r²SCAN predicts that Ir3MgSi7 (R-3c) has a width of the hyperbolic range of photon energy of 0.00 eV, a chroma C* of 1, a lightness L* of 71, a redness a* of 0.00, a yellowness b* of -1 and a least plasma energy over polarisations of 2.79 eV.

r²SCAN gives AlSiSr (P63/mmc) a width of the hyperbolic range of photon energy of 0.11 eV, a chroma C* of 10, a lightness L* of 66, a redness a* of -5, a yellowness b* of -9 and a least plasma energy over polarisations of 3.07 eV.

r2SCAN+rVV10 predicts that Bi4Hg3Li2Pb (Pmmm) has a width of the hyperbolic range of photon energy of 0.00 eV, a chroma C* of 3, a lightness L* of 93, a redness a* of 1, a yellowness b* of 3 and a least plasma energy over polarisations of 4.76 eV.

r2SCAN+rVV10 gives H2S3Y3 (I4/mmm) a width of the hyperbolic range of photon energy of 0.11 eV, a chroma C* of 10, a lightness L* of 42, a redness a* of 0.00, a yellowness b* of -10 and a least plasma energy over polarisations of 1.08 eV.

r²SCAN predicts that AlCuGa (P4/nmm) has a width of the hyperbolic range of photon energy of 0.00 eV, a chroma C* of 5, a lightness L* of 83, a redness a* of -1, a yellowness b* of -5 and a least plasma energy over polarisations of 5.25 eV.

r²SCAN predicts that LiNiSb (F-43m) has a width of the hyperbolic range of photon energy of 0.00 eV, a chroma C* of 26, a lightness L* of 83, a redness a* of -3, a yellowness b* of 26 and a least plasma energy over polarisations of 6.79 eV.

r²SCAN gives Cu2SiSr (P63/mmc) a width of the hyperbolic range of photon energy of 0.00 eV, a chroma C* of 10, a lightness L* of 77, a redness a* of 4, a yellowness b* of 9 and a least plasma energy over polarisations of 3.31 eV.

r²SCAN predicts that MgPd2Sn (P4/mmm) has a width of the hyperbolic range of photon energy of 0.00 eV, a chroma C* of 26, a lightness L* of 76, a redness a* of 19, a yellowness b* of 18 and a least plasma energy over polarisations of 6.41 eV.

r²SCAN gives SrZn4Al (Cmmm) a width of the hyperbolic range of photon energy of 0.00 eV, a chroma C* of 3, a lightness L* of 86, a redness a* of -2, a yellowness b* of -3 and a least plasma energy over polarisations of 5.51 eV.

r²SCAN predicts that BaPtSr (Pnma) has a width of the hyperbolic range of photon energy of 0.00 eV, a chroma C* of 24, a lightness L* of 70, a redness a* of 5, a yellowness b* of 23 and a least plasma energy over polarisations of 1.47 eV.

r²SCAN gives AuSi3Sr2 (Fmmm) a width of the hyperbolic range of photon energy of 0.00 eV, a chroma C* of 4, a lightness L* of 70, a redness a* of -2, a yellowness b* of -3 and a least plasma energy over polarisations of 1.37 eV.

r²SCAN gives Al2BaGa2 (I4/mmm) a width of the hyperbolic range of photon energy of 0.00 eV, a chroma C* of 3, a lightness L* of 82, a redness a* of -2, a yellowness b* of -1 and a least plasma energy over polarisations of 2.44 eV.

r2SCAN+rVV10 gives YNiRh2Si2 (Imma) a width of the hyperbolic range of photon energy of 0.00 eV, a chroma C* of 6, a lightness L* of 75, a redness a* of 2, a yellowness b* of 6 and a least plasma energy over polarisations of 2.81 eV.

r²SCAN predicts that Al2BaPd2 (I4/mmm) has a width of the hyperbolic range of photon energy of 0.00 eV, a chroma C* of 12, a lightness L* of 88, a redness a* of -3, a yellowness b* of 11 and a least plasma energy over polarisations of 3.40 eV.

r2SCAN+rVV10 predicts that Al4C5Zr2 (R-3m) has a width of the hyperbolic range of photon energy of 0.00 eV, a chroma C* of 20, a lightness L* of 65, a redness a* of 10, a yellowness b* of 17 and a least plasma energy over polarisations of 1.11 eV.

r²SCAN predicts that FeB-type NiY has a width of the hyperbolic range of photon energy of 0.00 eV, a chroma C* of 1, a lightness L* of 81, a redness a* of 0.00, a yellowness b* of 1 and a least plasma energy over polarisations of 2.72 eV.